{"compound": "ScPd2Ge", "space_group": "Cmcm", "method": "r2SCAN meta-GGA", "interband part of Im ε(ω) at a photon energy of 0.5 eV": 29, "interband part of Im ε(ω) at a photon energy of 0.75 eV": 46, "interband part of Im ε(ω) at a photon energy of 1 eV": 26, "interband part of Im ε(ω) at a photon energy of 1.25 eV": 24, "interband part of Im ε(ω) at a photon energy of 1.5 eV": 23, "interband part of Im ε(ω) at a photon energy of 2 eV": 18}
{"compound": "La2PtAu3Ga4", "space_group": "P-4m2, tetragonal", "method": "r2SCAN meta-GGA", "interband part of Im ε(ω) at a photon energy of 3 eV": 7.6, "interband part of Im ε(ω) at a photon energy of 5 eV": 7.6}
{"compound": "Heusler Ni2NbGa", "space_group": "Fm-3m, cubic", "method": "r2SCAN meta-GGA", "interband part of Im ε(ω) at a photon energy of 3 eV": 24, "interband part of Im ε(ω) at a photon energy of 5 eV": 8.3}
{"compound": "Pt5ZnAs", "space_group": "P4/mmm, tetragonal", "method": "r2SCAN meta-GGA", "interband part of Im ε(ω) at a photon energy of 3 eV": 13, "interband part of Im ε(ω) at a photon energy of 5 eV": 6.4}